compound; system; theory; result
gas-phase abstraction Rh(EtCp)(chd) + OH → Rh(cyclo[CH2CHCHCHCHCH])(EtCp) + H2O; chd: 1,3-cyclohexadiene; ωB97X-D3(BJ); "charge on Rh in the first product from Hirshfeld population analysis 0.30 e; interatomic distance R(O-H) of the newly created bond in the second product 0.96 angstrom; Mayer bond order (MBO) of the newly formed O–H bond in the second product 1.00; Hirshfeld (stockholder) charge on the second product's O atom -0.33 e"
gas-phase abstraction Rh(C2H4)2(acac) + Cl → Rh(CH3C(O)CHC(CH2)O)(C2H4)2 + HCl; acac: acetylacetonate; ωB97X-D3(BJ); "charge on Rh in the first product from Hirshfeld population analysis 0.36 e; interatomic distance R(Cl-H) of the newly created bond in the second product 1.28 angstrom; Mayer bond order (MBO) of the newly formed Cl–H bond in the second product 0.99; Hirshfeld (stockholder) charge on the second product's Cl atom -0.13 e"
gas-phase reaction of the rhodium amidinate complex Rh(Me-amd)(CO)2 with atomic fluorine to form Rh(CH3NC(CH2)NCH3)(CO)2 and HF; Me-amd: N,N'-dimethylacetamidinate; ωB97X-D3(BJ); "charge on Rh in the first product from Hirshfeld population analysis 0.22 e; interatomic distance R(F-H) of the newly created bond in the second product 0.93 angstrom; Mayer bond order (MBO) of the newly formed F–H bond in the second product 0.97; Hirshfeld (stockholder) charge on the second product's F atom -0.22 e"